Simulation summary

| formula | space group | theory | elastic Debye temperature θ_D [K] |
|---|---|---|---|
| monoclinic Ca4Cl5F3 | #6 | PET-MAD-S 1.6 (machine-learned potential) | 268.3 |